Calculated properties

At the r²SCAN+U+rVV10 level, triclinic RbLi₂MnCl₆ (P1, no. 1) shows a m<sub>e</sub>* of 6.10 m₀. At the r²SCAN level, RbTl<sub>2</sub>ScF<sub>6</sub> (P2<sub>1</sub>/c, monoclinic) shows a m<sub>e</sub>* of 0.58 m₀.